Calculated properties

Cu2NiSiS4 (Fmm2) was studied in HSE06 hybrid DFT, where its total magnetic moment per atom equals 0.00 μB per atom.